Simulation summary

silanol-terminated SiO₂ (α-cristobalite, (101) face) with 4.9 single ≡Si–OH sites per nm², O atom (in C7H5O2Ru; bonded to C; one of 2 alike) of the adsorbed product of the step O-H* + RuCpEt(CO)2 → O-Ru(C5H5)(CO)2* + C2H6, at a coverage of 0.61/nm² by PBEsol ΔSCF on r2SCAN+rVV10 geometries (remark: its lab check passed, but had no case like this; the product may have lower forms) -> O 1s core-level binding energy (CLBE, from the surface's pre-adsorption vacuum level, aligned to one measured peak) 539.48 eV, ΔBE(O 1s) vs. the substrate peak 1.54 eV